DFT results

crystal & system & theory & remark & result \\
\hline
N on O's site in amorphous Ga-Zn oxide (Ga:Zn = 1:1) & at an O site originally bonded to Ga at 1.80 Å, Zn at 1.85 Å, Zn at 1.96 Å & HSE & a learned potential made the glass; not checked against measurements, and a related check on crystals missed; a single hole may be bound too weakly; one site in one model & correlation energy U including structural relaxation 0.46 eV \\
low-density a-SiO$_{2}$ & one CO2 molecule, at the limiting constriction of one model cell, a ring with 12 Si and 12 O, centered 2.91 Å from the closest atom of the gas-free glass, tightest contact O–O at 2.93 Å & PBE0-D3(BJ) on r²SCAN+rVV10 geometries & not checked against measurements; the glass is a bond-switching model; one of the path's saddles is unconfirmed, so the barrier may be too low; the top is approximate, as no saddle converged & bottleneck energy of the easiest permeation path through the glass, relative to the permeant in vacuum -0.29 eV; bottleneck energy of the easiest diffusion path through the glass, relative to the most stable site 0.10 eV \\
AlF-covered Mo(111) & simulation cell of 1.2 nm² in the surface plane & rev-vdW-DF2 & not checked against measurements & average adsorption energy per adsorbate at a coverage of 0.8 nm⁻² (negative if bound) -3.09 eV; average adsorption energy per adsorbate at a coverage of 3.3 nm⁻² (negative if bound) -3.14 eV; average adsorption energy per adsorbate at a coverage of 5.8 nm⁻² (negative if bound) -3.07 eV; average adsorption energy per adsorbate at a coverage of 7.5 nm⁻² (negative if bound) -3.04 eV; average adsorption energy per adsorbate at a coverage of 9.2 nm⁻² (negative if bound) -2.98 eV; average adsorption energy per adsorbate at a coverage of 11.6 nm⁻² (negative if bound) -2.92 eV \\
bare cubic TaN(100), distorted & O atom (bonded to C, and to Ta of the surface) of intact adsorbed acetic acid, coverage 0.65 per nm² & r²SCAN ΔSCF on r²SCAN+rVV10 geometries & its lab check passed, but had no case like this; the thin slab distorts; the surface is metastable, as it has a lower form; the slab is probably too thin, so it may be 0.4 eV off; at best metastable, as a reacted form is lower & O 1s core-level binding energy (CLBE, Fermi-level reference, aligned to one measured peak) 531.81 eV \\
gas-phase dissociative ionization e⁻ + cyclohexene → C6H9⁺ (SMILES [CH]1C=CCCC1) + H + 2 e⁻ & - & PBE0-D3(BJ)//ωB97X-D3(BJ) & - & thermochemical threshold at 0 K 10.33 eV \\
initially bare bixbyite Y2O3(111), after adsorbing 3.1 HF per nm² & removal of one surface atom as H2O(g), 1.94 nm² cell & rev-vdW-DF2//r²SCAN+rVV10 & not checked against measurements; an upper bound & energy cost of removal at the easiest site found, with any ligands abstracted from the surface 1.47 eV \\
electron-impact dissociative attachment of GaF(NH$_{2}$) gas forming Ga(NH$_{2}$) and F⁻ & - & ωB97M-V//ωB97X-D3(BJ) & not checked against measurements & thermochemical threshold at 0 K 0.09 eV \\
gaseous ZrCl3(acac) & name: (acetylacetonato)trichlorozirconium & ωB97X-D3(BJ) & - & zero-point vibrational energy 3.196 eV \\
InGaZnO$_{4}$ (amorphous) & Ga atom (with a share of the trapped electrons; neighbours O at 1.90, 1.91, 1.92 and 2.32 Å; nearest metal Ga at 2.71 Å; 1.67 Å from the defect) at an O vacancy (charge 0; the missing O was bonded to 1 In, 2 Ga and 1 Zn; nearest metals Ga at 1.5 Å, Ga at 1.7 Å, Zn at 2.2 Å, In at 2.4 Å and Ga at 3.5 Å) & r²SCAN ΔSCF & not checked against measurements; a learned potential made the glass & ΔE$_{B}$(Ga 2p) with respect to the pristine-film Ga average -0.06 eV \\
gaseous IrO4⁻ & anion of: iridium tetroxide & ωB97M-V//ωB97X-D3(BJ) & - & GS spin multiplicity 3 \\
clean GaN(0001)-(2×2) with Ga adatoms & reaction SiH4(g) → SiH3* + H* (dissociative adsorption; SiH3 goes to the Ga adatom and H to the Ga rest atom) at an adatom and the nearest rest atom (bare Ga and bare Ga), 1.05 nm² slab cell & r²SCAN+rVV10 & - & change in zero-point energy on adsorption, before reaction 0.03 eV \\
hydroxylated bixbyite In$_{2}$O$_{3}$(111) surface with 3.4 bridging OH/nm² & band of the skeletal bend at OH bonded to three In (mixed with the skeletal bend at In bonded to six O; one mode per cell) at the reacting site after the step O-H* + HfCl4 → O-HfCl3* + HCl, lateral cell size 1.8 nm² & GGA-PBEsol & such values missed their lab check in r2SCAN+rVV10; the product may have lower forms; less sure, as it couples to atoms that were held & harm. freq. 395 cm^-1 \\